Simulation summary

| formula | space group | functional | formation energy [eV per atom] |
|---|---|---|---|
| rhombohedral CuCdS2 | #160 | MACE-MPA-0 (machine-learned potential) | -0.34 |